Q: What does r2SCAN meta-GGA give for an O atom (bonded to 2 In and 1 Ga; 3.45 Å from the defect) at interstitial H (charge +1; as a hydroxyl; nearest metals Zn at 2.6 Å, In at 2.6 Å, In at 2.7 Å, Ga at 3.4 Å and Ga at 3.4 Å) in a-InGaZnO4 (cooling rate 270 K/ps) (remark: not checked against measurements; a learned potential made the glass; without the cell's charged background, about 0.2 eV higher per unit of positive charge; with the core hole its sign may differ)?
A: The initial-state ΔBE(O 1s) vs. the O mean in the defect-free film is 0.59 eV and the initial-state O 1s core-level shift (CLS) from the same atom's binding energy in the pristine structure is 0.13 eV.

Q: What does r2SCAN meta-GGA give for an O atom (bonded to 3 Ga; 3.16 Å from the defect) at an O vacancy holding two H (charge +2; as one H on metal and a hydroxyl; the missing O was bonded to 4 Ga; nearest metals Ga at 1.8 Å, Ga at 2.1 Å, Ga at 2.2 Å, Ga at 2.4 Å and Ga at 3.3 Å) in amorphous Ga2O3 (remark: not checked against measurements; a learned potential made the glass; without the cell's charged background, about 0.2 eV higher per unit of positive charge; with the core hole its sign may differ)?
A: The initial-state ΔBE(O 1s) vs. the O mean in the defect-free film is 0.30 eV and the initial-state O 1s core-level shift (CLS) from the same atom's binding energy in the pristine structure is 0.17 eV.

Task: estimate the r2SCAN meta-GGA result for an O atom (bonded to 4 Ga; 2.88 Å from the defect) at an O vacancy holding one H (charge -1; as H on metal; the missing O was bonded to 3 Ga; nearest metals Ga at 1.8 Å, Ga at 2.2 Å, Ga at 2.4 Å, Ga at 2.8 Å and Zn at 3.2 Å) in amorphous In-Ga-Zn oxide (In:Ga:Zn = 1:4:1) (remark: not checked against measurements; a learned potential made the glass; it may ionize in a larger cell; metals trap two of the electrons, and in HSE06 such forms are almost never as stable as charge +1; without the cell's charged background, about 0.2 eV higher per unit of positive charge; with the core hole its sign may differ).
Answer: initial-state ΔBE(O 1s) vs. the O mean in the defect-free film 0.32 eV and initial-state O 1s core-level shift (CLS) from the same atom's binding energy in the pristine structure -0.09 eV

Task: estimate the r2SCAN meta-GGA result for an O atom (bonded to 1 Ga and 3 Zn; 2.84 Å from the defect) at an O vacancy holding one H (charge -1; as H on metal; the missing O was bonded to 1 In, 1 Ga and 1 Zn; nearest metals In at 2.0 Å, Zn at 2.1 Å, Ga at 2.6 Å, Ga at 3.2 Å and Zn at 3.5 Å) in non-crystalline In–Ga–Zn oxide with [In]:[Ga]:[Zn] = 1:2:1 (remark: not checked against measurements; a learned potential made the glass; metals trap two of the electrons, and in HSE06 such forms are almost never as stable as charge +1; includes a lasting rearrangement of the glass; without the cell's charged background, about 0.2 eV higher per unit of positive charge; with the core hole its sign may differ).
Answer: initial-state ΔBE(O 1s) vs. the O mean in the defect-free film 0.59 eV and initial-state O 1s core-level shift (CLS) from the same atom's binding energy in the pristine structure 0.13 eV

Q: What does r2SCAN meta-GGA give for an O atom (bonded to 1 In, 1 Ga and 2 Zn; 2.61 Å from the defect) at an O vacancy holding two H (charge 0; as two H on metals; the missing O was bonded to 1 In, 1 Ga and 1 Zn; nearest metals Ga at 2.2 Å, Zn at 2.2 Å, In at 2.3 Å, Zn at 3.3 Å and Zn at 3.5 Å) in non-crystalline In–Ga–Zn oxide with [In]:[Ga]:[Zn] = 1:3:6 (remark: not checked against measurements; a learned potential made the glass; with the core hole its sign may differ)?
A: The initial-state ΔBE(O 1s) vs. the O mean in the defect-free film is -0.15 eV and the initial-state O 1s core-level shift (CLS) from the same atom's binding energy in the pristine structure is -0.15 eV.

Task: estimate the r2SCAN meta-GGA result for an O atom (bonded to 2 In and 2 Ga; 3.66 Å from the defect) at an O vacancy (charge +2; the missing O was bonded to 1 In and 2 Ga; nearest metals Ga at 2.1 Å, In at 2.1 Å, Ga at 2.2 Å, Ga at 2.6 Å and Ga at 3.4 Å) in amorphous InGaO_x (In/Ga = 1/2) (remark: not checked against measurements; a learned potential made the glass; includes a lasting rearrangement of the glass; without the cell's charged background, about 0.2 eV higher per unit of positive charge; with the core hole its sign may differ).
Answer: initial-state ΔBE(O 1s) vs. the O mean in the defect-free film 0.19 eV and initial-state O 1s core-level shift (CLS) from the same atom's binding energy in the pristine structure 0.06 eV

Q: What does r2SCAN meta-GGA give for an O atom (bonded to 3 In; 3.95 Å from the defect) at an O vacancy holding two H (charge 0; as two H on metals; the missing O was bonded to 4 In; nearest metals In at 1.9 Å, In at 2.2 Å, In at 2.4 Å, In at 2.4 Å and Ga at 3.4 Å) in amorphous In-Ga-Zn oxide (In:Ga:Zn = 3:1:2) (remark: not checked against measurements; a learned potential made the glass; with the core hole its sign may differ)?
A: The initial-state ΔBE(O 1s) vs. the O mean in the defect-free film is -0.37 eV and the initial-state O 1s core-level shift (CLS) from the same atom's binding energy in the pristine structure is -0.01 eV.

Q: What does r2SCAN meta-GGA give for an O atom (bonded to 1 In and 2 Ga; 3.27 Å from the defect) at an O vacancy (charge 0; the missing O was bonded to 1 In, 1 Ga and 2 Zn; nearest metals Ga at 1.6 Å, In at 1.7 Å, Zn at 2.4 Å, Zn at 2.5 Å and Zn at 3.5 Å) in non-crystalline In–Ga–Zn oxide with [In]:[Ga]:[Zn] = 4:1:1 (remark: not checked against measurements; a learned potential made the glass; with the core hole its sign may differ)?
A: The initial-state ΔBE(O 1s) vs. the O mean in the defect-free film is 0.51 eV and the initial-state O 1s core-level shift (CLS) from the same atom's binding energy in the pristine structure is -0.05 eV.